First-principles data

[r2SCAN] Bi4 Ca1 O9 (space group #13): volume = 14.7 Å³ per atom
[r2SCANh] Be7 Cd8 Ge16 P32 Sn1 (space group #82): volume = 20.2 Å³ per atom
[r2SCAN] Mo1 Zn1 (space group #227): volume = 14.5 Å³ per atom
[r2SCAN+rVV10] Bi1 Cu1 Te1 (space group #12): volume = 28.9 Å³ per atom